According to DFT-HSE06, tetragonal ScAl4N5 [I4/m] has a softest optical mode frequency at q = 0 (negative if unstable) of 298.0 cm⁻¹.